Crystal, Space group, Case, Theory, Remark, Result, observed
GeSiO4, P21/c, -, PBE0+D3(BJ), -, calculated band gap 5.4 eV, -
TiMo₃CN₃, #156, "W substitutional on Mo (site 1 of 3), 16.7% W-doped", r2SCAN, -, a 2.876 Å; lattice constant c 11.34 Å; mean dopant-site bond length (CN = 6) 2.124 Å; volumetric strain based on volume per atom 0.301 %, -
ordered Ta₀.₂₅Nb₀.₇₅As₀.₅P₀.₅, #25, "S substitutional on P (next to 6 Nb), 25% S-doped", r2SCAN, -, electronic density of states near the Fermi level (within about 0.4 eV) 0.299 states/eV per atom, -
Zr₂TaAu, #40, -, EAM (force field), -, "VRH shear modulus G 32.35 GPa; Hill-averaged Young's modulus 89.71 GPa; frequency of the highest optical mode at Γ in the computed cell 286.4 1/cm; energy of mixing ΔE_mix (reference states: Zr₃Au and Ta₃Au, both in space group Pm3̄n) -50.36 meV/atom", -
Fe6Co4NiPt, C2/m, -, PW91, doubtful: it includes the strain energy of another functional's geometry, "energy of mixing ΔE_mix (reference states: Fe₃Co₂Ni and Fe₃Co₂Pt, both in space group Cmmm) 3.145 meV/atom", -
Ba₂N (101̄1) surface, #166, thickness t = 16.8 Å, PBEsol, -, surface energy σ 0.3 J/m2, -
beta-LiAsSe₂ (010) surface, -, thickness t = 8.1 Å, PW91, doubtful: it includes the strain energy of another functional's geometry, surface energy σ 0.2 J/m2, -
BN, F-43m, "(110) surface, 3.8 Å film", r2SCAN, -, mean nearest-neighbour distance 1.481 Å; film thickness measured between the outermost atomic centers 2.613 Å; smallest interatomic separation 1.450 Å, -
LuAuSn, F-43m, "(110) surface, 9.3 Å film", r2SCAN+D3(BJ), doubtful: it includes the strain energy of another functional's geometry, surface energy σ 1.6 J/m2, -
Bi₂Se₃, #12, -, r2SCAN+D4, -, calculated band gap 0.7 eV, Bi2Se3 (R-3m): band gap 0.3 eV (298 K)
ordered TaW₀.₅Mo₀.₅Si₄, #35, -, r2SCAN, -, a 4.594 Å; length of lattice vector b 7.962 Å; lattice constant c 9.159 Å; mass density 8.589 g/cm3; mean nearest-neighbour distance 2.630 Å; smallest interatomic separation 2.612 Å, -
ordered PtS₀.₂₅SeTe₀.₇₅, #6, -, r2SCAN, -, electronic density of states near the Fermi level (within about 0.4 eV) 0.460 states/eV per atom, -
ferroelectric LiTaO3, R3c, "neutral H interstitial, 40-atom cell, from the pure elements", SevenNet-0 (machine-learned potential), -, formation energy E_f 0.2 eV, -
Hf5Ga3, P63/mcm, -, MS2, "doubtful: the average over energy may be far from the value at the Fermi level itself, and can even change the other way", electronic density of states near the Fermi level (within about 0.4 eV) 0.708 states/eV per atom, -
diamond-cubic Sn (110) surface, -, H-capped slab of thickness 9.5 Å, r2SCAN, -, ionization potential 4.7 eV, -
CdZnTiSe₄, #82, "In substitutional on Cd, 1-in-5 doping, with -3% equibiaxial strain parallel to (001)", PBEsol, doubtful, total spin moment per cell 0.107 μ_B; maximum local spin moment 0.021 μ_B, -
hexagonal WN (112̄0) surface, #187, thickness t = 8.5 Å, PBEsol, -, electronic density of states near the Fermi level (within about 0.2 eV) 0.529 states/eV per atom, -
TiNbSi2, Immm, "Hf substituting for Nb, 1 in 8", PBE, -, electronic density of states near the Fermi level (within about 0.4 eV) 0.542 states/eV per atom, -
NiAsP, Pca21, "neutral P vacancy, 24-atom cell, from the pure elements", r2SCAN, doubtful: it includes the strain energy of another functional's geometry, formation energy E_f 2.1 eV, -
ordered AlSe₀.₅S₀.₅, #160, -, HSE06@PBE, -, calculated band gap 2.0 eV, -
PtPb, P63/mmc, "(10-10) surface, 11.2 Å film", PBEsol, -, mean nearest-neighbour distance 2.756 Å; film thickness measured between the outermost atomic centers 9.698 Å; smallest interatomic separation 2.709 Å, -
Cd₂ZnTe₃ (010) surface, #44, thickness t = 20.2 Å, PBEsol, -, ionization potential 5.1 eV, -
wurtzite GaAs (101̄0) surface, #186, thickness t = 7.0 Å, HSE06@PBE, -, calculated band gap 1.7 eV, "bulk GaAs (F-43m): band gap 1.42 eV (300 K, bulk)"
GeSb₂Se₄, #160, -, r2SCAN+rVV10, doubtful: it includes the strain energy of another functional's geometry, formation energy -0.2 eV per atom, -
PbSnSSe (112̄0) surface, #160, thickness t = 12.8 Å, HSE06@PBE, -, EA 3.5 eV, -
La2YScO6, Cm, "(010) surface, 7.5 Å film", r2SCAN+D3(BJ)+SOC, -, EA 0.9 eV, -
α-SnO, P4/nmm, "sheet, 3 layers", r2SCAN+rVV10, -, EA 3.9 eV, "SnO (P4/nmm): electron affinity 3.8 eV (printed film about 4 nm thick, UPS)"
PtS₂, #164, "atomically thin sheet, 1L", r2SCAN+rVV10, -, cleavage energy E_cl 0.4 J/m2, -
AgCuNiSn, F-43m, "(110) surface, 6.6 Å film", LDA, -, calculated band gap 0.0 eV, -
NbMoAl₁₀, #148, -, PBE, -, a 4.999 Å; lattice constant c 26.49 Å, -
brucite MgH₂O₂, -, "atomically thin sheet, 2-layer stack", HSE06@PBE, -, calculated minimum vertical band gap 5.025 eV, -
GeBi₂Se₂Te₂, #160, "atomically thin sheet, 1L", revTPSS, doubtful, EA 4.2 eV, -